Simulation summary

| Formula | Space group | Functional | Volume [Å³/atom] |
|---|---|---|---|
| MgSc$_2$HfSe$_6$ | R3, no. 146 | DFT-r2SCAN | 24 |
| Cd$_2$NbSbO$_7$ | Imma, no. 74 | DFT-r2SCAN | 13 |
| BeAl$_7$Ta$_{16}$O$_{48}$ | Amm2, no. 38 | DFT-r2SCAN | 11 |
| Ni$_6$V$_2$O$_9$ | P-31c, no. 163 | PBE0 | 10 |
| V17S32 | R3m | DFT-r2SCAN | 18 |
| Sr$_2$TeBr$_2$ | R-3m, no. 166 | r2SCAN+rVV10 | 37 |
| BiAl2S4 | No. 126 | DFT-r2SCAN | 25 |
| LaNb7S16 | Pmma | r2SCAN+rVV10 | 21 |